1. Cu [Fm-3m], cleavage through a sheet of S on Cu sites in the (100) plane, 3.92 S per nm² or 1 per 4 primitive cells of the plane, neutral cell, cut between atomic planes 1.79 Å apart: r2SCAN (remark: this method missed its lab check) segregation energy per S atom from the bulk to the relaxed fracture surface (negative for an embrittler) -1.45 eV, relative shift of the relaxed separation work from the pure-crystal value -26.2 %